First-principles data

Y4IrPd2 (space group R-3m) | r2SCAN | mean Bader basin volume V_Bader of Y 17.0 Å3 | mean Bader basin volume V_Bader of Ir 29.5 Å3 | mean Bader basin volume V_Bader of Pd 33.8 Å3
Sr2PdZn3Ga4 (space group P-4m2, #115) | r2SCAN | real part of the dielectric constant at a wavelength of 633 nm -13 | imaginary part of the dielectric function at 633 nm 14
cesium sodium hexacyanoferrate(III) (space group P21/c, #14) | r2SCAN | Vzz at the Cs nucleus -2.36 ×10²¹ V/m² | EFG asymmetry (Cs) 0.45 | modulus of the cesium nuclear quadrupole coupling e²Qq/h 0.195 MHz | highest Cs NQR frequency 0.041 MHz | Vzz at the Na nucleus -0.166 ×10²¹ V/m² | EFG asymmetry (Na) 0.88
RbSb2(PO4)(SO4)2 (space group P-1, #2) | r2SCAN | elastic stiffness constant C44 17.3 GPa | elastic stiffness constant C55 18.1 GPa | elastic stiffness constant C66 16.1 GPa | elastic stiffness constant C14 2.3 GPa | elastic stiffness constant C15 -0.5 GPa | elastic stiffness constant C16 0.3 GPa
KLi6RhO6 (space group R-3m, #166) | r2SCAN | Bader partial charge averaged over K sites 0.81 e | Bader partial charge averaged over Li sites 0.88 e | Bader partial charge averaged over Rh sites 1.79 e | Bader partial charge averaged over O sites -1.31 e
Pt5Cu2Ge (space group Pbam) | r2SCAN | L* 82 | a* coordinate in CIELAB color space 0.00 | CIELAB b* (+ yellow, − blue) 6 | metric chroma C*ab 6
Ba2Zn3Al (space group Fmmm, #69) | r2SCAN | electronic DOS at the Fermi energy 0.82 per eV per atom
Y4As3 (space group R-3m, #166) | r²SCAN+rVV10 | Y 4d partial density of states at the Fermi level per eV per Y atom 0.58 | As 4s partial density of states at the Fermi level per eV per As atom 0.002 | As 4p partial density of states at the Fermi level per eV per As atom 0.044
Na3In3IrO8 (space group R-3m) | r2SCAN | electron eff. mass (ab plane) 1.2 mₑ
MnPt5Cu2 (space group I4/mmm, #139) | r2SCAN | hyperbolic bandwidth 0.00 eV | average imaginary part of the interband relative permittivity (800–2500 nm) 61
La2Ag3AuGa4 (space group P-4m2) | r2SCAN | hyperbolic bandwidth 0.00 eV | average imaginary part of the interband relative permittivity (800–2500 nm) 32
bismuth zinc titanate (space group Cm, #8) | r²SCAN+rVV10 shifted to the HSE06 gap | long-wavelength refractive index 2.21 | optical permittivity ε_opt 4.89 | index of refraction n for 589 nm light 2.28 | double refraction at long wavelengths 0.045 | double refraction for 589 nm light 0.057 | Abbe coefficient 26
Cu2GaTe3 (space group Cc, #9) | r²SCAN+rVV10 | Vzz at the Ga nucleus -2.14 ×10²¹ V/m² | EFG asymmetry (Ga) 0.91 | modulus of the gallium nuclear quadrupole coupling e²Qq/h 8.84 MHz | highest Ga NQR frequency 4.99 MHz
CsCoF4 (space group P-1) | r²SCAN+U | ΔE_hull 31 meV/atom | crystallographic density Dx 4.16 g/cc
USeBr (space group P-1) | r²SCAN+rVV10 | modulus of the U atomic spin moment with SO coupling 2.61 Bohr magnetons | net spin magnetic moment including spin–orbit interaction 2.89 μB per formula unit
MgRh4Sn2 (space group R-3m, #166) | r2SCAN | L* 76 | a* coordinate in CIELAB color space 5 | CIELAB b* (+ yellow, − blue) 4 | metric chroma C*ab 7